Calculated properties

Calculations on Hf2TiCN2 in Imm2 with SevenNet-l3i5 (machine-learned potential) yield a heat of formation of -1.5 eV/atom.
With B1WC, we obtain for Sr4YSc7O16 in Pm a calculated minimum vertical band gap of 4.943 eV.
With SevenNet-l3i5 (machine-learned potential), we obtain for K2TlAsF6 in R3 an atomic volume of 20 Å³ per atom.
With GGA-PBEsol, we obtain for CaY2O4 in Fd-3m (remark: without LO-TO splitting) a maximum zone-center phonon frequency (no LO-TO splitting) of 551 cm-1.
Calculations on Ti2SSe3 in P-1 with r2SCAN meta-GGA (remark: doubtful: it includes the strain energy of another functional's geometry) yield a heat of formation of -1.4 eV/atom.
Calculations on antiperovskite Sr3SnO with HSE06 hybrid DFT yield a heat of formation of -1.6 eV/atom.
Calculations on YGaAs2 in P-4m2 with r2SCAN meta-GGA yield a CBM effective mass of 0.16 m_0.
With optB88-vdW, we obtain for Li6InSn in P-6m2 a DOS within ~0.2 eV of EF of 0.410 states/eV per atom.
With GGA-PBEsol, we obtain for Pb2Fe2OS2F2 in I4/mmm (at 6 GPa) (remark: without LO-TO splitting) a maximum zone-center phonon frequency (no LO-TO splitting) of 580 cm-1.
With r2SCAN+rVV10+SOC, we obtain for EuGe2-type barium disilicide a DOS within ~0.2 eV of EF of 0.299 states/eV per atom and a Fermi velocity averaged over the Fermi surface of 5.724 10⁵ m/s.
With HSE06 hybrid DFT, we obtain for BaRhGa in P4/nmm an elastic stiffness coefficient c33 of 12.14 GPa, an elastic stiffness coefficient c44 of 11.68 GPa, a νH of 0.181, a polycrystalline longitudinal elastic wave velocity vl of 2.734 km/s, a vt (polycrystal) of 1.706 km/s and a Debye temperature from elastic constants of 184.8 K.
With r2SCAN+SOC, we obtain for Zr4Cu in I4/mmm (at the lattice parameters of Zr4Ag) a DOS within ~0.2 eV of EF of 0.992 states/eV per atom.
Calculations on HfVW2 in Cmmm with PBEsol+DMFT yield a largest paramagnetic-state d-shell local moment at long times of 0.202 μ_B, a largest equal-time local magnetic moment of any d shell of 1.819 μ_B and a quasi-particle mass in units of the bare band mass of 1.083.
With vdW-DF3-opt2, we obtain for TlHF2 in R-3m (under uniaxial strain of +0.5% in the [0001] direction) an atomic volume of 20 Å³ per atom.
With GGA-PBEsol, we obtain for MgCd5Se6 in C222 (remark: doubtful) a total (electronic + ionic) dielectric constant of 10.
Calculations on NaH2I in Pmmn with r2SCAN+D3(BJ) yield a heat of formation of -0.8 eV/atom.